Calculated properties

| Formula | Case | Theory | Remark | Impurity–vacancy binding energy with a neighboring V_Ni (positive values mean attraction) [eV] | Migration barrier into a neighboring Ni vacancy [eV] |
|---|---|---|---|---|---|
| Mo at an Ni site in a-Ni50Zr50 | mean over sites | r²SCAN | not checked against measurements; a learned potential made the glass; only 1 site gave a value; sites were chosen for an easy hop of the host's atom | -0.10 | 0.58 |